{"formula": "W2Ta2Si7Ge", "sg": "I4mm, tetragonal", "xc": "MS-PBEl", "average DOS within approximately ±0.4 eV of the Fermi level [states/eV per atom]": 0.224}
{"formula": "ZrTaCoSi2", "sg": "F222, orthorhombic", "xc": "PBEsol", "average DOS within approximately ±0.4 eV of the Fermi level [states/eV per atom]": 0.792, "spin polarization near EF [%]": 0.57, "maximum spin magnetic moment on a single atom [Bohr magnetons]": 1.056}
{"formula": "Sc3HfCu2", "sg": "P4/mmm", "xc": "PBEsol", "average DOS within approximately ±0.4 eV of the Fermi level [states/eV per atom]": 0.995}
{"formula": "LaY4Si2O12", "sg": "C2/m, monoclinic", "xc": "PBEsol", "average DOS within approximately ±0.4 eV of the Fermi level [states/eV per atom]": 0.576, "Hill shear modulus [GPa]": 73.47, "polycrystalline Young's modulus (Hill) [GPa]": 192.3, "Γ-point frequency of the computational cell's topmost phonon branch [cm^-1]": 713.0, "ν_VRH": 0.308, "longitudinal sound velocity vl (polycrystalline) [km s⁻¹]": 7.118}
{"formula": "GdSc4", "sg": "I4/mmm", "xc": "LDA (VWN)", "average DOS within approximately ±0.4 eV of the Fermi level [states/eV per atom]": 1.740, "maximum spin magnetic moment on a single atom [Bohr magnetons]": 7.074}
{"formula": "CaLaGaSi", "sg": "Amm2, orthorhombic", "xc": "PBEsol", "average DOS within approximately ±0.4 eV of the Fermi level [states/eV per atom]": 0.556}
{"formula": "Ta2HfAl9", "sg": "Fmmm", "xc": "MS2", "average DOS within approximately ±0.4 eV of the Fermi level [states/eV per atom]": 0.239}
{"formula": "Ga2SbTe2Se2", "sg": "Cm, monoclinic", "xc": "HSE06", "average DOS within approximately ±0.4 eV of the Fermi level [states/eV per atom]": 0.384}